4H-SiC (space group P63mc), C on Si's site next to P on Si's site, 4H polytype, charge 0, spin 1/2, on the quasi-cubic site of Si and the quasi-cubic site of Si, about C1 symmetry, nucleus: C with 1 C at 1.56 Å and 3 Si at 1.89 to 1.95 Å, 1.56 Å from the atom with the most spin by DD-PBE0 on HSE06 geometries (remark: this charge is never the stable one) → isotropic ¹³C hyperfine coupling constant -19.8 MHz, ¹³C anisotropic hyperfine parameter b (A∥ = a + 2b) 1.12 MHz, site spin magnetisation (Voronoi-cell integration) 0.012 electrons
C (space group Fd-3m), Al on C's site next to interstitial C, charge 0, spin 1/2, about C1 symmetry, nucleus: C with 4 C at 1.42 to 1.57 Å and 1 Al at 2.24 Å, 2.2 Å from the atom with the most spin by PBEsol on HSE06 geometries → isotropic ¹³C hyperfine coupling constant 57.5 MHz, ¹³C anisotropic hyperfine parameter b (A∥ = a + 2b) 4.39 MHz, site spin magnetisation (Voronoi-cell integration) 0.033 electrons